Calculated properties

## tetragonal MgAs₂ (space group I4₁22, no. 98)
r2SCAN results
density-of-states mass of conduction electrons: 0.18 m_e
Nc at 300 K: 1.8e+18 per cm³
gap to the next-higher conduction band: 0.38 eV
effective hole mass: 0.42 m_e
valence band DOS mass: 0.44 m_e
effective DOS Nv (T = 300 K): 7.4e+18 per cm³

## monoclinic SrFeO₃ (space group P2₁/m, no. 11)
r2SCAN+U results
density-of-states mass of conduction electrons: 2.1 m_e
Nc at 300 K: 7.9e+19 per cm³
gap to the next-higher conduction band in the same spin channel: 1.99 eV
effective hole mass: 6.1 m_e
valence band DOS mass: 9.2 m_e
effective DOS Nv (T = 300 K): 7e+20 per cm³

## monoclinic C₄H₆N₃NaO₆ (space group P2₁/c, no. 14)
r2SCAN+rVV10 results
density-of-states mass of conduction electrons: 7.5 m_e
Nc at 300 K: 5.1e+20 per cm³
gap to the next-higher conduction band: 0.00 eV
effective hole mass: 27 m_e
valence band DOS mass: 14 m_e
effective DOS Nv (T = 300 K): 1.3e+21 per cm³

## CsScMo2O8 (space group P-3m1)
r2SCAN results
density-of-states mass of conduction electrons: 2.4 m_e
Nc at 300 K: 9.1e+19 per cm³
gap to the next-higher conduction band: 0.00 eV
effective hole mass: 4.1 m_e
valence band DOS mass: 8.4 m_e
effective DOS Nv (T = 300 K): 6.1e+20 per cm³

## triclinic WSCl₄ (space group P1̄, no. 2)
r2SCAN+U+rVV10 results
density-of-states mass of conduction electrons: 6.1 m_e
Nc at 300 K: 3.8e+20 per cm³
gap to the next-higher conduction band: 0.11 eV
effective hole mass: 4.9 m_e
valence band DOS mass: 8.5 m_e
effective DOS Nv (T = 300 K): 6.2e+20 per cm³

## cubic Rb₆SrCl₈ (space group Fm3̄m, no. 225)
r2SCAN+rVV10 results
density-of-states mass of conduction electrons: 0.46 m_e
Nc at 300 K: 7.9e+18 per cm³
gap to the next-higher conduction band: 1.02 eV
effective hole mass: 8.0 m_e
valence band DOS mass: 14 m_e
effective DOS Nv (T = 300 K): 1.3e+21 per cm³

## rhombohedral Mg₃P₂ (space group R3̄c, no. 167)
r2SCAN results
density-of-states mass of conduction electrons: 1.4 m_e
Nc at 300 K: 4.1e+19 per cm³
gap to the next-higher conduction band: 0.00 eV
effective hole mass: 0.56 m_e
valence band DOS mass: 0.95 m_e
effective DOS Nv (T = 300 K): 2.3e+19 per cm³

## trigonal Cr₃SBr₄Cl₃ (space group P3m1, no. 156)
r2SCAN+U+rVV10 results
density-of-states mass of conduction electrons: 4.2 m_e
Nc at 300 K: 2.2e+20 per cm³
gap to the next-higher conduction band in the same spin channel: 0.00 eV
energy of the opposite-spin conduction band minimum above the CBM: 1.06 eV
effective hole mass: 6.8 m_e
valence band DOS mass: 5.1 m_e

## triclinic C₂₄H₁₂B₂N₄S₄ (space group P1̄, no. 2)
r2SCAN+rVV10 results
density-of-states mass of conduction electrons: 4.0 m_e
Nc at 300 K: 2e+20 per cm³
gap to the next-higher conduction band: 2.24 eV
effective hole mass: 2.4 m_e
valence band DOS mass: 5.5 m_e
effective DOS Nv (T = 300 K): 3.2e+20 per cm³

## orthorhombic NaInSiS₄ (space group Cmcm, no. 63)
r2SCAN results
density-of-states mass of conduction electrons: 0.43 m_e
Nc at 300 K: 7e+18 per cm³
gap to the next-higher conduction band: 0.50 eV
effective hole mass: 1.6 m_e
valence band DOS mass: 2.0 m_e
effective DOS Nv (T = 300 K): 7.2e+19 per cm³

## orthorhombic BaGdAgSe₃ (space group Cmcm, no. 63)
r2SCAN+rVV10 results
density-of-states mass of conduction electrons: 0.82 m_e
Nc at 300 K: 1.9e+19 per cm³
gap to the next-higher conduction band in the same spin channel: 0.22 eV
effective hole mass: 0.71 m_e
valence band DOS mass: 0.77 m_e
effective DOS Nv (T = 300 K): 1.7e+19 per cm³

## monoclinic TbS₂ (space group P2₁/c, no. 14)
r2SCAN results
density-of-states mass of conduction electrons: 0.39 m_e
Nc at 300 K: 6e+18 per cm³
gap to the next-higher conduction band: 1.27 eV
effective hole mass: 0.39 m_e
valence band DOS mass: 2.0 m_e
effective DOS Nv (T = 300 K): 6.9e+19 per cm³

## AgAlSe2 (space group P42/m)
r2SCAN+rVV10 results
density-of-states mass of conduction electrons: 0.70 m_e
Nc at 300 K: 1.5e+19 per cm³
gap to the next-higher conduction band: 0.35 eV
effective hole mass: 0.71 m_e
valence band DOS mass: 1.2 m_e
effective DOS Nv (T = 300 K): 3.5e+19 per cm³

## monoclinic CaFe₂(HPO₄)(PO₄)₂ (space group P2₁/c, no. 14)
r2SCAN+U results
density-of-states mass of conduction electrons: 26 m_e
Nc at 300 K: 3.3e+21 per cm³
gap to the next-higher conduction band in the same spin channel: 0.00 eV
effective hole mass: 7.4 m_e
valence band DOS mass: 7.0 m_e
effective DOS Nv (T = 300 K): 4.7e+20 per cm³

## CrCmO3 (space group Pnma)
r2SCAN+U results
density-of-states mass of conduction electrons: 4.3 m_e
Nc at 300 K: 2.2e+20 per cm³
gap to the next-higher conduction band in the same spin channel: 0.00 eV
effective hole mass: 6.6 m_e
valence band DOS mass: 10 m_e
effective DOS Nv (T = 300 K): 8.3e+20 per cm³

## trigonal RbCdSbBr₆ (space group P312, no. 149)
r2SCAN+rVV10 results
density-of-states mass of conduction electrons: 1.7 m_e
Nc at 300 K: 5.5e+19 per cm³
gap to the next-higher conduction band: 0.35 eV
effective hole mass: 9.7 m_e
valence band DOS mass: 11 m_e
effective DOS Nv (T = 300 K): 9.2e+20 per cm³